low-density amorphous InGaZnO₄ (5.24 g/cm³), Zn atom (bonded to 5 O at 2.00 to 2.18 Å), quenched, defect-free, sample ID 2 by HSE06 on r²SCAN geometries (remark: such values missed their lab check; a learned potential made the glass; the sign means little, as η is near 1) => quadrupole coupling C_Q of ⁶⁷Zn -20.9 MHz